DFT results

compound & space group & method & remark & average volume per atom [A^3/atom] \\
\hline
TiMoCo$_3$Pt$_3$ & P$\bar{4}$m2 & EAM (force field) & - & 14 \\
Sr2CuO2ClBr & I4mm & MACE-MPA-0 (machine-learned potential) & - & 20 \\
Au4In2Sb & R-3m & DFT-r2SCAN & - & 22 \\
Si$_3$GeO$_8$ & P2$_1$2$_1$2 & rigid-ion Morse (force field) & - & 15 \\
CaZnO$_2$ & Pnma & DFT-PBEsol & - & 12 \\
V$_3$Pd$_6$CuAg$_2$ & Cmmm & BEEF-vdW & - & 15 \\
AgCdInSe3 & Cm & MACE-MPA-0+D3(BJ) (machine-learned potential) & - & 28 \\
Sc3RhAl3Sn2 & P-62m & r2SCAN+D3(BJ)+SOC & - & 19 \\
PtSbSe & Pmn2$_1$ & r2SCAN+D3(BJ) & - & 22 \\
Mg$_4$La$_4$ZnCd$_3$In$_4$ & P$\bar{4}$3m & PET-MAD-S 1.6 (machine-learned potential) & - & 25 \\
In2Se & P21/m & DFT-PBEsol & - & 26 \\
ScCo2Al & Pm-3m & DFT-r2SCAN & doubtful: the cells may be in different spin or electronic states, so their differences needn't come from the stated change & 13 \\
Cs$_2$IBr$_3$ & Cm & DFT-r2SCAN & - & 50 \\
Cd$_5$S$_3$Se$_2$ & Immm & MACE-MPA-0 (machine-learned potential) & - & 22 \\
Zr3RuZn2 & P4/mmm & mBEEF & - & 18 \\
MoPt & P4/mmm & MACE-MPA-0 (machine-learned potential) & - & 15 \\
NbPo$_2$H & R3m & HSE06+D3 & - & 21 \\
MgHf$_2$In$_3$ & P4/mmm & MACE-MPA-0 (machine-learned potential) & - & 22 \\
BiTeSe$_4$ & P$\bar{1}$ & rVV10 & - & 29 \\
Ag$_4$InSnSb$_2$ & Pmm2 & DFT-PBEsol & - & 22 \\
Co$_3$CuSn$_6$ & P3m1 & DFT-PBEsol & - & 18 \\
Mn2NiAl3 & P4/mmm & DFT-r2SCAN & - & 13 \\
Sc2Mo2C3 & P-1 & PET-OMAD-S (machine-learned potential) & - & 13 \\
MgZn$_2$Se$_3$ & P3m1 & DFT-PBEsol & - & 24 \\
Ta$_4$V$_4$Fe$_3$Co & P4/nbm & MACE-MPA-0 (machine-learned potential) & - & 14 \\
Cs2RbScF6 & Fm-3m & DFT-PBEsol & - & 20 \\
LaIrZn & Pnma & DFT-PBEsol & - & 20 \\
SnPb5SeTeS4 & Pm, monoclinic & DFT-r2SCAN & - & 29 \\
Cu$_4$Hg$_2$Si$_2$S$_4$TeSe$_3$ & P1 & PET-OMat-S (machine-learned potential) & - & 22 \\
Zr3NbTe8 & R-3m & BEEF-vdW & - & 32 \\
Ba$_2$In & Pnma & PET-OMat-S (machine-learned potential) & - & 45 \\
Mg$_3$Ir$_2$ZnSi$_2$ & Cm & DFT-r2SCAN & - & 16 \\